Simulation summary

cubic magnesium iron fluoride Mg2FeF6 (Fm-3m) was studied in r²SCAN, where its density of states within about 0.2 eV of the Fermi level equals 0.875 states/eV per atom, its spin polarisation near the Fermi level equals -93.84 % and its largest spin moment on one atom equals 3.883 μB. AlB2-type YB2 (P6/mmm) (at 4 GPa) was studied in GGA-PBEsol, where its density of states within about 0.2 eV of the Fermi level equals 0.332 states/eV per atom, its mean Fermi velocity equals 5.969 10⁵ m/s, its shear modulus (Hill average) equals 170.0 GPa, its Young's modulus (Hill average) equals 392.0 GPa, its elastic constant C11 equals 408.2 GPa and its elastic constant C12 equals 52.74 GPa. Within optB88-vdW, tetragonal LaAgPb2 intermetallic (P4/nmm) is found to have a density of states within about 0.2 eV of the Fermi level of 0.558 states/eV per atom. trigonal RuMo intermetallic (P-3m1) was studied in GGA-PBEsol, where its density of states within about 0.2 eV of the Fermi level equals 0.882 states/eV per atom and its mean Fermi velocity equals 4.448 10⁵ m/s. Within WC, Cu3OI (Pm-3m) is found to have a density of states within about 0.2 eV of the Fermi level of 0.317 states/eV per atom. Within LDA, HfCu2In (Fm-3m) is found to have a density of states within about 0.2 eV of the Fermi level of 0.309 states/eV per atom and a mean Fermi velocity of 7.517 10⁵ m/s. Within GGA-PBEsol, L21 Ag2InY is found to have a density of states within about 0.2 eV of the Fermi level of 0.344 states/eV per atom, a mean Fermi velocity of 7.278 10⁵ m/s, a shear modulus (Hill average) of 28.53 GPa, a Young's modulus (Hill average) of 77.38 GPa, an elastic constant C11 of 107.3 GPa and an elastic constant C12 of 81.07 GPa. Within PBE+rVV10L, C15 Mo2Zr is found to have a density of states within about 0.2 eV of the Fermi level of 0.556 states/eV per atom. orthorhombic PtSi (Pnma) was studied in GGA-PBEsol, where its density of states within about 0.2 eV of the Fermi level equals 0.231 states/eV per atom. Within r²SCAN, cubic SnAu5 intermetallic (F-43m) is found to have a density of states within about 0.2 eV of the Fermi level of 0.520 states/eV per atom. SnGe (Pmma) was studied in GGA-PBEsol (remark: doubtful), where its density of states within about 0.2 eV of the Fermi level equals 0.097 states/eV per atom. hexagonal rhenium carbide ReC2 (P6_3/mmc) was studied in r²SCAN, where its density of states within about 0.2 eV of the Fermi level equals 0.375 states/eV per atom.